Simulation summary

RPBE//rev-vdW-DF2 run on additional F atom adsorbed on the Si-terminated (10-12) surface of NbSi₂ carrying 16.3 preadsorbed F per nm², in-plane cell area 1.53 nm² (remark: the same calculation in rev-vdW-DF2 missed its lab check on clean surfaces; the surface itself rearranges; the layer rearranges into a higher form than its reference, and a lower one may exist; the layer has a lower arrangement that the search missed; may include a further rebuilding of the surface) finished: Ead (negative = bound) = -4.11 eV, adsorption energy penalty vs. the clean surface (positive = weaker binding) = 0.53 eV
rev-vdW-DF2//r²SCAN+rVV10 run on Cr(CO)6 adsorbed on bare monoclinic HfO2(-111), coverage 0.76 per nm², intact (remark: not checked against measurements) finished: energy of adsorption, negative when adsorption is favorable = -1.08 eV
rev-vdW-DF2 run on SiHCl₃ on Si-terminated CoSi₂(111) with a preadsorbed PF₃ density of 1.8 × 10¹⁴ cm⁻², in-plane cell area 1.12 nm² (remark: this method missed its lab check on clean surfaces) finished: Ead (negative = bound) = -0.48 eV, adsorption energy penalty vs. the clean surface (positive = weaker binding) = -0.09 eV
optB88-vdW//rev-vdW-DF2 run on CH₂CHCH₂-precovered Ru(0001) (2.9 CH₂CHCH₂ per nm²) with adsorbed HI, in-plane cell area 1.02 nm² (remark: the same calculation in rev-vdW-DF2 missed its lab check on clean surfaces) finished: Ead (negative = bound) = -0.70 eV
RPBE-D3//r²SCAN+rVV10 run on NH₂ on clean InAs(110), adsorbed as the whole molecule, 0.64 per square nanometre (remark: the same calculation in r2SCAN+rVV10 missed its lab check) finished: energy of adsorption, negative when adsorption is favorable = -1.40 eV
HSE06-D3//r²SCAN+rVV10 run on octafluorocyclobutane adsorbed on fluorinated β-Ga2O3(010), with 2.9 terminal F and 8.7 bridging F per nm², adsorbed as the whole molecule, 0.73 per square nanometre (remark: not checked against measurements; the surface is metastable, as it has a lower form) finished: energy of adsorption, negative when adsorption is favorable = -0.44 eV
r²SCAN+rVV10//rev-vdW-DF2 run on Al(Me-amd)I2 on the Al-terminated NiAl(100) surface, Me-amd: N,N'-dimethylacetamidinate (remark: the same calculation in rev-vdW-DF2 missed its lab check; a bond is so stretched that an adsorbate may be little more than its pieces) finished: Ead (negative = bound) = -3.81 eV, E_form (ref. Al(s), CH₄(g), NH₃(g), HI(g), H₂(g)) = -2.19 eV
HSE06-D3//r²SCAN+rVV10 run on ClF₃ adsorbed on H-terminated Si(110), with one H on each top Si atom, adsorbed as the whole molecule, 0.80 per square nanometre (remark: not checked against measurements; at best metastable, as a reacted form is lower in r2SCAN+rVV10) finished: energy of adsorption, negative when adsorption is favorable = -0.21 eV
vdW-DF2 run on Co2(CO)6(tBu-C≡C-H) on bare Cu(111), adsorbed as the whole molecule, 0.67 per square nanometre (remark: the same calculation in r2SCAN+rVV10 missed its lab check; partly dissociated, with a bond stretched by over 18%) finished: energy of adsorption, negative when adsorption is favorable = 0.24 eV
RPBE//rev-vdW-DF2 run on AlH2F adsorbed on Al-terminated D023-ZrAl3(110) (remark: the same calculation in rev-vdW-DF2 missed its lab check) finished: Ead (negative = bound) = -1.61 eV, reaction energy of formation from solid aluminum, gaseous HF and gaseous H₂ = -2.02 eV
HSE06-D3//r²SCAN+rVV10 run on Zr(NEtMe)4 adsorbed on Ge(100)-(2×1), with one H on each dimer atom, adsorbed as the whole molecule, 0.39 per square nanometre (remark: not checked against measurements) finished: energy of adsorption, negative when adsorption is favorable = -0.92 eV
optB88-vdW//rev-vdW-DF2 run on Co(CO)₃(NO) on Al/Co-terminated CoAl(110) with 4.4 preadsorbed CH₃ per nm², in-plane cell area 0.91 nm² (remark: the same calculation in rev-vdW-DF2 missed its lab check on clean surfaces; the layer rearranges into a higher form than its reference, and a lower one may exist) finished: Ead (negative = bound) = -2.64 eV
ωB97M-V//r²SCAN+rVV10 run on Cl₂ on rutile TiO₂(110) with a fluorinated surface of 5.2 terminal and 5.2 bridging F per nm², adsorbed as the whole molecule, 0.87 per square nanometre (remark: not checked against measurements; depends on the slab's thickness; the surface is metastable, as it has a lower form) finished: energy of adsorption, negative when adsorption is favorable = -0.27 eV
ωB97M-V//r²SCAN+rVV10 run on HBr adsorbed on InP(100)-(2×2), ending in P dimers with one H each, adsorbed as the whole molecule, 0.72 per square nanometre (remark: not checked against measurements; at best metastable, as a reacted form is lower in r2SCAN+rVV10) finished: energy of adsorption, negative when adsorption is favorable = -0.33 eV
rev-vdW-DF2//r²SCAN+rVV10 run on GaMe3 adsorbed on GaN(0001), with three F for every four top Ga atoms, adsorbed as the whole molecule, 0.95 per square nanometre (remark: not checked against measurements; the slab has an unscreened polarization field; at best metastable, as a reacted form is lower in r2SCAN+rVV10; a bond of the surface opens) finished: energy of adsorption, negative when adsorption is favorable = -1.65 eV
rev-vdW-DF2 run on EtOH adsorbed on Pt(111), with a quarter layer of O in fcc hollows (2×2), adsorbed as the whole molecule, 0.94 per square nanometre (remark: not checked against measurements) finished: energy of adsorption, negative when adsorption is favorable = -0.71 eV